First-principles data

Calculations on the recoil ejection of MoS from the surface of S-modified Mo(100) (7.6 S nm⁻² added to the bare surface) (MoS with its shared ligands kicked outward normal to the surface, its Mo bonded to 9 surface Mo and 3 surface S atoms, its S atoms making 4 bonds to surface Mo, Mo 1.25 Å under the uppermost atom, 0.79 nm², 0 K) with r2SCAN molecular dynamics (remark: not checked against measurements) yield an outward kinetic energy left to the MoS once it has escaped (estimated after a recoil of 10.25 eV) of 0.55 eV and an outward kinetic energy left to the MoS once it has escaped (estimated after a recoil of 13.15 eV) of 3.81 eV.
Calculations on Zn on Si's site near the interface of pseudomorphic Si0.75Ge0.25 on Si(001) (d = 2.0 Å into Si from interface 1, 4 bonded Si neighbours) with HSE06 hybrid DFT (remark: one site in one model) yield a net spin moment (charge state 0) of 0.00 μB, a length of the Zn atom's shortest bond, to Si (charge state 0) of 2.338 Å and an intrinsic atomic orbital (IAO) charge of the Zn atom (charge state 0) of 1.21 e.
Calculations on amorphous indium hafnium zinc oxide (In:Hf:Zn = 3:1:2 in atomic ratio) with interstitial hydrogen (sample mean) with HISS (remark: a learned potential made the glass; not checked against measurements) yield a transition level below conduction band (+1/-1, between each charge's most stable site, counting only the hydride at -1) of -0.28 eV.
With DFT (PBEsol), we obtain for Mn substituting for Si at the coincidence interface of C54 TiSi₂(001) with Ta-terminated WC-type TaN(0001) (1 solute per 1.38 nm², 7:19 surface-cell coincidence, twist 4.2°, TaN strain -1.2% and -1.8%, axes set so that a < b < c) (remark: not checked against measurements; an idealized interface, with no sites tried inside the TaN; may depend strongly on the coverage; the solute relaxes over 1 Å off that site) a segregation energy from a substitutional site in bulk TiSi2 (negative if bound) (most stable site) of -1.92 eV.
Calculations on wurtzite GaN with Be on 8.33% of the cation sites and Zr on 8.33% of the cation sites (stress-free, one quasi-random Ga40Be4Zr4N48 cell, uniform polarization reversal through the layered hexagonal structure) with r2SCAN+rVV10 (remark: not checked against measurements) yield a switching barrier of 365.0 meV per formula unit, an energy of the reversed state relative to the start, with the dopants left in place of -6.0 meV per formula unit and a spontaneous polarization (half the charge switched along c) of 129.7 μC/cm².
With r2SCAN on r2SCAN+rVV10 geometries, we obtain for intact adsorbed CO on hydroxyl-covered monoclinic HfO₂(001) with a bridging OH density of 7.6 × 10¹⁴ cm⁻² (0.95 nm⁻² coverage) a shift of the vacuum level by the adsorbate (relative to the adsorbate-free surface) of -0.26 eV.
Calculations on an O atom (bonded to 3 In; 2.86 Å from the defect) at two interstitial H from a split H2 (charge 0; as one H on metal and a hydroxyl; the metals nearest to either H are In at 1.8 Å, Zn at 2.3 Å, Zn at 2.4 Å, In at 2.8 Å and In at 2.8 Å) in a-InZnO (In:Zn = 5:1) with r2SCAN meta-GGA (remark: not checked against measurements; a learned potential made the glass; with the core hole its sign may differ) yield an initial-state O 1s binding-energy shift (relative to its element's mean in the defect-free film) of -0.54 eV and an initial-state O 1s binding-energy shift (relative to the same atom without the defect) of -0.24 eV.
With r2SCAN meta-GGA, we obtain for Ir on Zn's site in wurtzite ZnO [P63mc] (net spin 2 μB at charge +1 and 3 μB at charge 0) (remark: one charge would lose its carrier to a band; from an extrapolated curve; such values missed their lab check) a relaxation energy (charge 0, from the geometry of charge +1) of 1.58 eV.
With r2SCAN+rVV10, we obtain for a shorted capacitor of polar (Pca21) Hf0.5Zr0.5O2 (001) between Cu(111) electrodes (8 cation planes thick, ordered alloy, fcc Cu strained to fit the film, abrupt single-domain model, polarization counted from cubic fluorite, polarized from bottom to top, with one O moved from the film's outermost layer into the electrode at the top interface, one per 79 Å², neutral cell, planes counted from the interface that the polarization points away from) (remark: not checked against measurements) an out-of-plane polar cation-anion offset in cation plane 2 of 0.31 Å, an out-of-plane polar cation-anion offset in cation plane 3 of 0.32 Å, an out-of-plane polar cation-anion offset in cation plane 4 of 0.32 Å, an out-of-plane polar cation-anion offset in cation plane 5 of 0.33 Å, an out-of-plane polar cation-anion offset in cation plane 6 of 0.34 Å and an out-of-plane polar cation-anion offset in cation plane 7 of 0.38 Å.
With r2SCAN meta-GGA, we obtain for a Zn atom (bonded to 5 O at 1.95 to 2.38 Å) in amorphous In-Ga-Zn oxide (In:Ga:Zn = 5:1:6) (defect-free, quenched sample 7) (remark: such values missed their lab check; a learned potential made the glass) a quadrupole coupling C_Q of ⁶⁷Zn of -14.8 MHz and a field-gradient asymmetry η of 0.63.
With r2SCAN-D4//ωB97X-D3(BJ), we obtain for the product complex of PtF₆ + CH₃CH(CH₃)OH → Pt(CH₃CH(CH₃)O)F₅ + HF (gas-phase protolysis) (triplet spin state) (remark: not checked against measurements; strong spin-orbit coupling is left out) an enthalpy at 298 K relative to the separated reactants of -153.8 kJ/mol.
With r2SCAN molecular dynamics, we obtain for the recoil ejection of SiF from the surface of clean Si(100)-p(2×2) buckled-dimer surface after addition of 5.1 F atoms per nm² (one run with SiF recoiling as a unit at an initial 8.243 eV along the outward normal, bound to the surface by 3 Si–Si bonds, its Si starting 1.51 Å below the uppermost atom, 1.18 nm² supercell at 0 K) a greatest force pulling the SiF back of 4.56 eV/Å, a rise of the SiF at the greatest force of 1.10 Å, an angle of its flight from the normal (as the SiF comes clear) of 38 degrees, a kinetic energy of its lateral motion (as the SiF comes clear) of 0.27 eV, a kinetic energy of its rotation and vibration (as the SiF comes clear) of 0.06 eV and a kinetic energy of the slab (as the SiF comes clear) of 0.72 eV.